Within HSE, a nearest-neighbor V(B)–O(N) pair in boron nitride (space group F-43m) (charge state 0, S = 1, approximately C_3v symmetry) is found to have a net spin on all the B atoms of -0.03 electrons, a net spin on all the N atoms of 2.03 electrons and a net spin on all the O atoms of 0.00 electrons.